Computed values

Crystal & Space group & Case & Theory & Calculated E$_g$ [eV] & measured \\
\hline
Si4 Ta1 Ti3 & Pmmm & (001) biaxial strain, ε$_∥$ = +4.5%, ε$_⊥$ = 0 & DFT (PBEsol) & 0.00 & - \\
WMoC2 & Pmm2 & +1.6% uniaxial strain along [010] & DFT (PBE) & 0.00 & unstrained WMoC2 (hexagonal, P-6m2): band gap 0 eV (a metal, no gap) \\
CaF2 & Fm-3m & +1.2% biaxial strain in the (001) plane & HSE06@PBE & 9.35 & unstrained CaF2 (Fm-3m): band gap 12.0 eV (approximate value) \\
Ge1 Si1 Ta1 Zr1 & Pmm2 & -0.5% (010) biaxial strain & DFT (PBEsol) & 0.00 & - \\